| crystal | symmetry | theory | density of states within about 0.2 eV of the Fermi level [states/eV per atom] | Drude plasma energy (mean over directions) [eV] | Drude plasma energy (in the basal plane) [eV] | Drude plasma energy (along c) [eV] | resistivity times mean free path, ρλ (mean over directions) [10⁻¹⁶ Ω m²] | resistivity times mean free path, ρλ (in the basal plane) [10⁻¹⁶ Ω m²] |
|---|---|---|---|---|---|---|---|---|
| BaPdGa | P4/nmm, No. 129 | r²SCAN | 0.620 | 3.481 | 3.859 | 2.565 | 20.91 | 18.13 |